rev-vdW-DF2 gives F migration toward the interior of CoAl at its Al/Co-terminated (110) facet (from the most stable adsorbed state of F to its most stable absorbed state at depth ≤ 2.15 Å, at 1.5 atoms/nm²) (remark: not checked against measurements) an Ea (overall, without ZPE) of 3.94 eV, a zero-point energy correction to the barrier of 0 eV and a pre-exponential factor at 300 °C of 1.2e+12 s⁻¹.

harmonic transition-state theory on rev-vdW-DF2 predicts that the reaction cyclo[CCCHCHCH]* → CCHCHCHC* on Al-terminated Al3Ta(110) (remark: this method missed its lab check on barriers) has a log10 kf(200 °C) in s⁻¹ of 5.2, a log10 kf(300 °C) in s⁻¹ of 6.6, a log10 kf(400 °C) in s⁻¹ of 7.6 and a base-10 logarithm of the reverse reaction rate constant in s⁻¹ at 300 °C of 9.4.

PBE0-D3(BJ) gives the gas-phase reaction NbF5(py) → NbF5 + pyridine (py: pyridine) (remark: not checked against measurements) a BDE_298 of 119.6 kJ mol⁻¹ and a ΔS of reaction at T = 298 K and p = 1 bar of 164 J/(mol K).

rev-vdW-DF2 predicts that Mo(CH3C(CH2)(CH3)N) adsorbed on Si-terminated tetragonal MoSi2(112) has a total net Bader charge summed over the adsorbate atoms of -0.38 e, a ΔWF on adsorption, 1.24 nm² per adsorbate of -0.24 eV and an ω_max of the adsorbate (harmonic) of 3022 1/cm.

r2SCAN+rVV10 gives the reaction O-H* + Ru(acac)3 → O-Ru(acac)2* + Hacac (Ru(acac)3 = tris(acetylacetonato)ruthenium) at a full inhibitor layer of (dimethylamino)trimethylsilane (bound by SiMe3(NMe2) + H* → SiC3H9* + C2H7N; 2.8 per nm²), less one molecule per cell, on amorphous SiO2 with 4.1 OH per nm² (1.45 nm² cell) (remark: one patch of a glass that a learned potential made; the slab has a lower form) an atoms-in-molecules (AIM) charge of the reacting H atom at the transition state of 0.65 e and an atoms-in-molecules (AIM) charge of the reacting Ru atom at the transition state of 1.69 e.

harmonic transition-state theory on optB88-vdW//rev-vdW-DF2 gives the reaction CHC* → CH* + C* on Si-terminated CoSi2(111) (remark: the same calculation in rev-vdW-DF2 missed its lab check on barriers) a log10 kf(200 °C) in s⁻¹ of -7.3, a log10 kf(300 °C) in s⁻¹ of -3.7 and a log10 kf(400 °C) in s⁻¹ of -1.2.

DD-PBE0 + transition-state theory with r2SCAN prefactors predicts that H interstitial in an amorphous Ga-Zn mixed oxide (Ga:Zn = 1:5 by moles of metal) (150-atom model no. 4) (remark: a learned potential made the glass; the activation energy is too high, to judge by measurements; the highest saddle's energy is only estimated) has an Ea of defect diffusion in charge state +1, 100–400 °C of 1.04 eV and a log10 of the diffusion pre-exponential factor D0 in cm²/s, charge state +1, 100 to 400 °C of -1.5.

HSE06 + Boltzmann transport with a constant mean free path gives HfMoSi (Pnma) (r2SCAN structure, axes b < a < c) (remark: the same calculation in r2SCAN missed its lab check; a component's sign depends on the scattering that is assumed) an ordinary RH at 295 K (H ∥ a, low-field limit, negative if electron-like) of 3.26 ×10⁻¹⁰ m³/C, an ordinary low-field Hall coefficient RH for B ∥ b at 295 K (negative for electrons) of -4.49 ×10⁻¹⁰ m³/C, a 295 K low-field ordinary Hall coefficient (B along c, electrons negative, holes positive) of 7.12 ×10⁻¹⁰ m³/C and a low-field ordinary Hall constant at 295 K, averaged over field directions (positive if hole-like) of 1.97 ×10⁻¹⁰ m³/C.

HSE06 on r2SCAN geometries predicts that an O atom (bonded to 1 In and 2 Ga at 1.83 to 2.17 Å) in a-InGaZnO4 (low density, 5.24 g/cc) (sample 3, generated by quenching, no defect introduced) (remark: such values missed their lab check; a learned potential made the glass; the sign means little, as η is near 1) has a ¹⁷O quadrupolar coupling constant C_Q of 5.17 MHz.

ωB97M-V//ωB97X-D3(BJ) gives the gas-phase dissociation Te(NH2)(NEtMe)⁻ → Te(NH2)⁻ + NEtMe (remark: not checked against measurements) a 0 K dissociation energy of 0.54 eV.

B2GP-PLYP-D3(BJ)//ωB97X-D3(BJ) predicts that the gas-phase dissociation TeH(OSiMe3) → TeH + OSiMe3 (remark: not checked against measurements) has an energy required to break the bond at T = 0 K of 2.70 eV.

DFT (r2SCAN) gives Pca2₁ Hf0.5Zr0.5O2 with 6.25% Gd on cation sites, compensated by vacancies on 1.56% of O sites (εxx = εyy = -2% referred to the polar phase's (001) plane, this phase's own lowest-energy orientation, one SQS realization, Hf15Zr15Gd2O63) (remark: not checked against measurements; 4f levels left out) a calculated band gap Eg (counting any defect levels) of 3.9 eV.

scalar-relativistic Hartree-Fock predicts that a pair of neutral Ge and Re atoms in vacuum (lowest-energy state found, with respect to the isolated atoms) (remark: not checked against measurements; lacks spin-orbit coupling, which matters here) has an interatomic potential at 1 Å of 185.0 eV, an interatomic potential at 1.1 Å of 118.9 eV, an interatomic potential at 1.2 Å of 77.93 eV, an interatomic potential at 1.3 Å of 51.08 eV, an interatomic potential at 1.4 Å of 33.63 eV and an interatomic potential at 1.5 Å of 21.99 eV.

ωB97M-V//ωB97X-D3(BJ) gives the splitting of Ta(OH)3⁺ in vacuum into neutral Ta(OH)2 and the OH cation (remark: not checked against measurements; a ground state's spin is unsure) a 0 K dissociation energy of 11.86 eV.

r2SCAN+rVV10 gives one Re atom on defect-free freestanding single-layer 1T-HfSe2 (remark: this method missed its lab check; may not be converged; a second code binds it more weakly) a binding energy at the most stable site, relative to the free atom (positive = bound) of 3.65 eV and an energy at the top of the pass-through barrier, relative to the atom far from the sheet of -2.34 eV.

ωB97M-V/SMD//B3LYP-D4 gives rupture of the silicon–carbon bond of the low-k organosilicate model compound Si(OH)2F-CH3 by HF in an aqueous medium (3 additional explicit water molecules, 1 M etchant, associative mechanism) (remark: this method missed its lab check) a Gibbs free energy of activation ΔG‡ at 25 °C for the greatest climb from the reactants or any previously reached minimum of 150.4 kJ mol⁻¹, a log10 of the per-bond transition state theory rate in s⁻¹ at 25 °C in 1 M etchant of -13.5 and a log_10 of the per-bond second-order Eyring rate constant (M⁻¹ s⁻¹) at 25 °C in the dilute limit of -13.5.

rev-vdW-DF2 predicts that the CCHCHCCCHO/Mo(111) adsorption system (remark: this method missed its lab check) has a formation energy relative to CH4(g), H2O(g) and H2(g) of 4.89 eV.

ωB97M-V//ωB97X-D3(BJ) gives the gas-phase dissociative electron attachment e⁻ + 2-C4F6 → CF3CCCF2⁻ + F (parent molecule: hexafluoro-2-butyne) (remark: not checked against measurements) a 0 K thermochemical limit for the reaction of 2.66 eV.

r2SCAN-D4//ωB97X-D3(BJ) gives the gas-phase dissociative ionization e⁻ + SiH(NEt2) → SiH + NEt2⁺ (rearranged) + 2 e⁻ (remark: not checked against measurements) a 0 K thermochemical limit for the reaction of 9.06 eV.

r2SCAN+rVV10//rev-vdW-DF2 gives the reaction Ru(EtCp)2(g) + 1/3 CH3CH(CH3)OH(g) → Ru(s) + 1/3 CH3C(CH3)O(g) + 14/3 CH3CCH(g) (remark: this method missed its lab check, putting depositions too far uphill) a ΔE_rxn (electronic) of 9.21 eV, a free energy change of the reaction at 200 °C, 1 bar of each gas of 5.32 eV, a free energy change of the reaction at 300 °C, 1 bar of each gas of 4.60 eV and a free energy change of the reaction at 400 °C, 1 bar of each gas of 3.89 eV.

DFT-LDA predicts that antipolar orthorhombic Pbca ZrO2 with an uncompensated oxygen-vacancy concentration of 6.25% of O sites (Zr32O60 supercell, zero stress) (remark: not checked against measurements) has an energy relative to the polar o-phase (Pca2_1) of -18.7 meV per formula unit.

LC-ωPBE-D3(BJ)/SMD//B3LYP-D4 predicts that the aqueous cleavage of the Al-N bond of Al(OH)2(H2O)-NHAl(OH)2(H2O) (a cluster model of AlN) by NH3 (3 further explicit waters, etchant at 1 mol/L, a path on which the metal first binds the new group) (remark: this method missed its lab check; the metal has fewer neighbors than in many solids, so may react far more easily than its film; the metal may hold too few waters; ωB97M-V's barriers on metals are below measured ones; forms with a further bridge, which can be much lower, were left out) has a Gibbs free energy of activation ΔG‡ at 25 °C for the greatest climb from the reactants or any previously reached minimum of 70.2 kJ mol⁻¹ and a log10 of the per-bond transition state theory rate in s⁻¹ at 25 °C in 1 M etchant of 0.5.

DFT (PBEsol) predicts that Nb2 Se1 (C2/m) (structure optimized with r2SCAN, axes chosen so that a > c > b) has an average Fermi velocity of 3.02 ×10⁵ m/s.

transition-state theory on r2SCAN+rVV10 predicts that the reaction MoF5* + H2 → MoHF4* + HF on O-MoF5*-bearing amorphous Ta2O5 surface with 4.7 OH per nm², made by O-H* + MoF6 → O-MoF5* + HF (1.27 nm² supercell, gas pressure 10 Pa) (remark: not checked against measurements; a lower path may exist; one patch of a glass that a learned potential made; the precursor's own reaction is doubtful; the slab has a lower form) has a base-10 logarithm of the per-site net rate in s⁻¹ at 150 °C, assuming no competing reactions of -14.2, a base-10 logarithm of the per-site net rate in s⁻¹ at 250 °C, assuming no competing reactions of -11.1, a base-10 logarithm of the per-site net rate in s⁻¹ at 350 °C, assuming no competing reactions of -9.0 and a base-10 logarithm of the per-site net rate in s⁻¹ at 450 °C, assuming no competing reactions of -7.5.